{"compound": "Fe1 Mo1 Ni1 Pt1", "system": "slab cut parallel to the (100) plane, about 7 Å thick, with Cr for the outermost Fe", "method": "PBEsol", "DOS within ~0.2 eV of E_F [states/eV per atom]": 1.053, "spin polarisation near the Fermi level [%]": -0.27, "largest single-site spin moment (m_max) [Bohr magnetons]": 3.078}
{"compound": "Ag1 Al1 Zr2", "space_group": "I4/mmm, No. 139", "system": "(1 0 0) facet, 6.4 Å film", "method": "mBEEF", "DOS within ~0.2 eV of E_F [states/eV per atom]": 0.941}